Computed values

With RPBE, we obtain for a (01-12) slab of YZr2N3 (space group P-3m1, #164) (slab: large) an Ead of F using RPBE of -2.22 eV. With RPBE, we obtain for a (0001) slab of Pt2Hf7N6 (space group R-3m, #166) (slab: large) an Ead of F using RPBE of 0.30 eV. Calculations on the (0001) surface of AgHfTi2S6 (space group P-31m) (slab: large) with RPBE yield an Ead of F using RPBE of 0.29 eV. Calculations on the (111) surface of LaYSn6 (space group Fm-3m) (slab: large) with RPBE yield an Ead of F using RPBE of -1.62 eV, a ΔE_ads(NH3) at the RPBE level of -0.71 eV and a ΔE_F* − ΔE_NH3* from RPBE of -0.91 eV. Calculations on a (0001) slab of Zr25Te48 (space group P3, #143) (slab: large) with RPBE (remark: relaxed again to a c axis 6% longer than its try's) yield an Ead of F using RPBE of 0.19 eV. With RPBE, we obtain for a (112) slab of MoB (space group I41/amd, #141) (slab: large) an Ead of F using RPBE of -0.52 eV. Calculations on a (0001) slab of Zr13Nb6C18O2 (space group R-3m, #166) (slab: large) with RPBE yield an Ead of F using RPBE of 1.10 eV.